W on the Co site at the CSL interface between Si-terminated CoSi2(111) and N-terminated TaN(0001) in the WC structure, one solute atom per 0.86 nm², matched at 7:12 surface cells, rotated by 10.9°, TaN strained by -2.2% and -2.2% | r2SCAN (remark: not checked against measurements; an idealized interface, with no sites tried inside the TaN; a lower structure may exist; the clean interface may be only metastable) | segregation energy from its most stable form, off the lattice sites beside an empty Co site, in bulk CoSi2 (negative if bound) (most stable site) -2.53 eV
Ti substituting for Co at the coincidence interface of Si-terminated CoSi2(111) with Si-terminated 3C-SiC(111), one solute atom per 1.10 nm², matched at 9:13 surface cells, rotated by 13.9°, SiC strained by 1.5% and 1.5% | RPBE (remark: not checked against measurements; an idealized interface, with no sites tried inside the SiC; may depend strongly on the coverage; the solute relaxes over 1 Å off that site) | segregation energy from its most stable form, off the lattice sites beside an empty Co site, in bulk CoSi2 (negative if bound) (most stable site) -0.59 eV